Simulation summary

InAlP2 (#156)
functional: PBEsol
harmonic mean of the directional hole effective masses: 0.330 m0

RbNaO2 (#59)
functional: r²SCAN
remark: doubtful
harmonic mean of the directional hole effective masses: 4.138 m0